Calculated properties

Hf2Zr2VSe10 in C2/m, sheet, 2 layers / SOGGA / work function 5.51 eV
HfTa5Mo4 in P4/mmm, (101) surface, 6.3 Å film / DFT (r2SCAN) / work function 3.82 eV
Al2Zn3Mg2, (010) film, about 10 Å thick (on the ordered crystal's own axes), with Cd for the outermost Mg / DFT (PBEsol) / work function 4.43 eV
orthorhombic Ti5Si(100) surface in Cmmm, 9.8 Å film / hybrid DFT (HSE06) / work function 3.84 eV